DFT results

* MgNiAu2O6 (C2/c): r2SCAN+U elastic constant C11 240 GPa, elastic constant C12 94.3 GPa, elastic constant C13 103 GPa, elastic constant C22 133 GPa, elastic constant C23 95.9 GPa, elastic constant C33 203 GPa
* VF4 (Pmna): r2SCAN+U+rVV10 elastic constant C11 147 GPa, elastic constant C12 -1.4 GPa, elastic constant C13 58.6 GPa, elastic constant C22 33.2 GPa, elastic constant C23 -8.3 GPa, elastic constant C33 78.8 GPa
* C7H9AgF4O4S2 (P-1): r2SCAN+rVV10 elastic constant C44 5.0 GPa, elastic constant C55 12.0 GPa, elastic constant C66 5.3 GPa, elastic constant C14 -1.1 GPa, elastic constant C15 5.3 GPa, elastic constant C16 -1.5 GPa
* intermetallic Cr3Rh5 (Cmmm): DFT-r2SCAN elastic constant C11 320 GPa, elastic constant C12 162 GPa, elastic constant C13 155 GPa, elastic constant C22 319 GPa, elastic constant C23 139 GPa, elastic constant C33 319 GPa
* CuRuF6 (copper ruthenium fluoride) (P-1): DFT-r2SCAN elastic constant C45 -1.2 GPa, elastic constant C46 4.4 GPa, elastic constant C56 -21.5 GPa
* SrLaMg4 (F-43m): DFT-r2SCAN elastic constant C11 53.9 GPa, elastic constant C12 21.6 GPa, elastic constant C44 24.6 GPa
* GeK2Se3 (P-1): r2SCAN+rVV10 elastic constant C45 -0.2 GPa, elastic constant C46 -0.1 GPa, elastic constant C56 0.1 GPa
* Bi4CoS7 (bismuth cobalt sulfide) (C2/m): DFT-r2SCAN elastic constant C11 58.8 GPa, elastic constant C12 31.9 GPa, elastic constant C13 23.7 GPa, elastic constant C22 96.6 GPa, elastic constant C23 15.4 GPa, elastic constant C33 58.3 GPa
* PSc4SeTe2 (P2/m): DFT-r2SCAN elastic constant C44 61.4 GPa, elastic constant C55 58.2 GPa, elastic constant C66 51.6 GPa, elastic constant C15 -15.5 GPa, elastic constant C25 16.5 GPa, elastic constant C35 -0.1 GPa
* BaLaO6SrW (P-1): r2SCAN+U elastic constant C45 -1.5 GPa, elastic constant C46 -6.6 GPa, elastic constant C56 2.5 GPa
* Sr2IrAgC (P4/mmm): DFT-r2SCAN elastic constant C11 114 GPa, elastic constant C12 20.2 GPa, elastic constant C13 19.7 GPa, elastic constant C33 356 GPa, elastic constant C44 16.6 GPa, elastic constant C66 22.5 GPa
* HfB (hafnium boride) (Cmcm): DFT-r2SCAN elastic constant C11 408 GPa, elastic constant C12 118 GPa, elastic constant C13 91.8 GPa, elastic constant C22 356 GPa, elastic constant C23 89.8 GPa, elastic constant C33 474 GPa
* Ni4PdAlAs (nickel palladium aluminum arsenide) (P4/mmm): DFT-r2SCAN elastic constant C11 274 GPa, elastic constant C12 138 GPa, elastic constant C13 142 GPa, elastic constant C33 282 GPa, elastic constant C44 108 GPa, elastic constant C66 96.0 GPa
* CrP4 (chromium phosphide) (Cc): DFT-r2SCAN elastic constant C44 55.5 GPa, elastic constant C55 78.3 GPa, elastic constant C66 138 GPa, elastic constant C15 -20.5 GPa, elastic constant C25 3.0 GPa, elastic constant C35 -34.4 GPa
* Mg2Pd2In3 (C2/m): DFT-r2SCAN elastic constant C46 1.4 GPa
* Ti4Co7Ge6 (titanium cobalt germanide) (Im-3m): DFT-r2SCAN elastic constant C11 307 GPa, elastic constant C12 107 GPa, elastic constant C44 112 GPa
* intermetallic Ni4Pt5 (I4/mmm): DFT-r2SCAN elastic constant C11 374 GPa, elastic constant C12 129 GPa, elastic constant C13 184 GPa, elastic constant C33 325 GPa, elastic constant C44 109 GPa, elastic constant C66 61.2 GPa
* LaRhO3 (Pnma): DFT-r2SCAN elastic constant C44 47.4 GPa, elastic constant C55 111 GPa, elastic constant C66 68.5 GPa
* HfTi3N4 (hafnium titanium nitride) (Cmmm): DFT-r2SCAN elastic constant C44 164 GPa, elastic constant C55 232 GPa, elastic constant C66 162 GPa
* C18H17Cl2NO5 (P1): r2SCAN+rVV10 elastic constant C11 18.7 GPa, elastic constant C12 8.1 GPa, elastic constant C13 8.6 GPa, elastic constant C22 15.5 GPa, elastic constant C23 8.7 GPa, elastic constant C33 20.7 GPa
* C12H8MnN10 (P-1): r2SCAN+rVV10 elastic constant C44 5.2 GPa, elastic constant C55 6.9 GPa, elastic constant C66 3.3 GPa, elastic constant C14 -3.5 GPa, elastic constant C15 -2.1 GPa, elastic constant C16 3.0 GPa
* Ag3As2FeO8 (C2/m): r2SCAN+U elastic constant C46 28.9 GPa
* Ba2Mn2O5 (Pbam): r2SCAN+U elastic constant C11 195 GPa, elastic constant C12 62.4 GPa, elastic constant C13 71.1 GPa, elastic constant C22 209 GPa, elastic constant C23 80.4 GPa, elastic constant C33 233 GPa
* intermetallic YCuGa2 (Cmcm): DFT-r2SCAN elastic constant C44 62.8 GPa, elastic constant C55 50.7 GPa, elastic constant C66 58.3 GPa
* Y6RhZn5 (Cmmm): DFT-r2SCAN elastic constant C44 42.4 GPa, elastic constant C55 43.4 GPa, elastic constant C66 27.2 GPa
* Ni(H2PO4)2·2H2O (P21/c): r2SCAN+U+rVV10 elastic constant C46 -3.1 GPa
* intermetallic Ba3In4Bi2 (C2/m): r2SCAN+rVV10 elastic constant C46 0.9 GPa
* AlF2Na5O8P2 (P-3): DFT-r2SCAN elastic constant C11 145 GPa, elastic constant C12 47.0 GPa, elastic constant C13 43.3 GPa, elastic constant C33 123 GPa, elastic constant C44 42.9 GPa, elastic constant C14 1.3 GPa
* ZnBeTe2 (Cm): r2SCAN+rVV10 elastic constant C44 38.2 GPa, elastic constant C55 33.5 GPa, elastic constant C66 25.7 GPa, elastic constant C15 3.1 GPa, elastic constant C25 7.4 GPa, elastic constant C35 -11.0 GPa
* Cu2ZnMnS4 (copper zinc manganese sulfide) (I-42m): DFT-r2SCAN elastic constant C11 90.8 GPa, elastic constant C12 70.5 GPa, elastic constant C13 66.8 GPa, elastic constant C33 92.8 GPa, elastic constant C44 31.6 GPa, elastic constant C66 33.2 GPa
* CrV3S6 (chromium vanadium sulfide) (P-1): DFT-r2SCAN elastic constant C44 64.9 GPa, elastic constant C55 63.2 GPa, elastic constant C66 59.2 GPa, elastic constant C14 -1.8 GPa, elastic constant C15 1.9 GPa, elastic constant C16 12.5 GPa
* intermetallic VCr2Ir3 (Cmmm): DFT-r2SCAN elastic constant C11 387 GPa, elastic constant C12 168 GPa, elastic constant C13 206 GPa, elastic constant C22 402 GPa, elastic constant C23 196 GPa, elastic constant C33 405 GPa